α-Al2O3 (R-3c), Zn on Al's site next to a vacancy of O, charge 0, spin 1/2, about C1 symmetry, nucleus: Al with 5 O at 1.83 to 1.95 Å, 3.09 Å from the atom with the most spin / r2SCAN on HSE06 geometries / ²⁷Al quadrupolar coupling constant: 6.52 MHz / atomic spin population (Voronoi partitioning): 0.190 electrons
α-cristobalite SiO2(101) with 4.9 Si-CH3 per nm², recoil ejection of Si(CH3) from the surface, kick along the outward normal to the group Si(CH3) as a whole, which has 3 Si-O bonds to the surface and whose Si lies 2.42 Å below the highest atom, 1.63 nm² cell at 0 K, one trajectory after a recoil of 27.35 eV, the departing fragment being the kicked atoms with any ligands that hung on them, less any that have broken away / r2SCAN molecular dynamics / sphere-integrated spin magnetization of the escaping fragment at 4.89 fs: 0.00 μ_B / sphere-integrated spin magnetization of the escaping fragment at 9.84 fs: 0.00 μ_B / sphere-integrated spin magnetization of the escaping fragment at 15.82 fs: 0.22 μ_B / sphere-integrated spin magnetization of the escaping fragment at 23.05 fs: 0.51 μ_B / sphere-integrated spin magnetization of the escaping fragment at 31.38 fs: 0.50 μ_B / sphere-integrated spin magnetization of the escaping fragment at 220.41 fs: 0.00 μ_B